C₂H₂N₁₀Rb₂ (space group P2₁/c) / r2SCAN+rVV10 / B/G: 2.33 / longitudinal acoustic velocity: 3.66 km s⁻¹ / transverse elastic wave velocity vt: 1.91 km s⁻¹ / mean sound velocity vm: 2.14 km s⁻¹ / θD: 274 K / κ_min: 0.77 W m⁻¹ K⁻¹
Mg₂Ag₇ZnSb₂ (space group Cmmm) / DFT-r2SCAN / hyperbolic bandwidth: 0.00 eV / avg. Im ε_inter for λ from 800 to 2500 nm: 38
RbTlFeCl₄ (space group P-1) / r2SCAN+U+rVV10 shifted to the HSE06 gap / refractive index extrapolated to infinite wavelength: 1.79 / optical dielectric constant: 3.21 / real part of the complex refractive index at 589 nm: 1.83 / Δn (long-wavelength limit): 0.035 / Δn at 589 nm: 0.039 / Abbe number Vd: 29
La₆Ni₂Pd (space group Immm) / DFT-r2SCAN / number of 5d electrons per lanthanum atom in filled states: 2.3 / DOS-weighted average of E − EF over occupied La 5d states: -1.51 eV / number of 4f electrons per lanthanum atom in filled states: 0.2 / DOS-weighted average of E − EF over occupied La 4f states: -1.43 eV / number of 3d electrons per nickel atom in filled states: 8.8 / DOS-weighted average of E − EF over occupied Ni 3d states: -2.11 eV
FeCoAlGe (space group F-43m) / DFT-r2SCAN / heat of formation: -0.13 eV per atom
SrCaMg2In4 (space group R-3m) / DFT-r2SCAN / plasma energy ħω_p: 3.88 eV / rms Fermi velocity ⟨v_F²⟩^(1/2): 7.00 ×10⁵ m/s / figure of merit ρ0λ: 24.5 ×10⁻¹⁶ Ω m² / lowest free-carrier plasma energy: 3.72 eV / maximum plasma energy ħω_p: 3.96 eV / electrical resistivity times electron mean free path (ρ·λ) for transport along the best axis: 24.4 ×10⁻¹⁶ Ω m²
Na2AuP (space group Cmcm) / DFT-r2SCAN / non-SOC r2SCAN band gap: 0.51 eV
CsCr(PO₄)₂ (space group P-3) / r2SCAN+U / μ_Cr: 1.57 μB
Sr₂PdAu₇ (space group P-4m2) / DFT-r2SCAN / real part ε1 of the complex permittivity for 633 nm light: -0.89 / imaginary permittivity ε″ at 633 nm: 15
Sr₃GaRhO₆ (space group R-3c) / DFT-r2SCAN / effective mass of conduction electrons within the a–b plane: 0.62 mₑ / electron effective mass along c: 0.44 mₑ
CaLaRu6B4 (space group Pmmm) / DFT-r2SCAN / number of 5d electrons per lanthanum atom in filled states: 2.1 / DOS-weighted average of E − EF over occupied La 5d states: -2.62 eV / number of 4f electrons per lanthanum atom in filled states: 0.3 / DOS-weighted average of E − EF over occupied La 4f states: -1.43 eV / number of 4d electrons per ruthenium atom in filled states: 7.3 / DOS-weighted average of E − EF over occupied Ru 4d states: -2.42 eV
C₅H₄NI (space group Fdd2) / r2SCAN+rVV10 / size of the I NMR quadrupolar coupling CQ: 1880 MHz / highest I NQR frequency: 563 MHz